## F impurity at the Σ7 (21-30)[0001] symmetric tilt grain boundary in hexagonal close-packed Ru, Ru substitutional site, 0.6 Å off the boundary plane, 1 solute/0.61 nm²
r2SCAN meta-GGA results
remark: this method missed its lab check
dopant or impurity segregation energy, bulk Ru substitutional site as zero (negative if trapped): -2.15 eV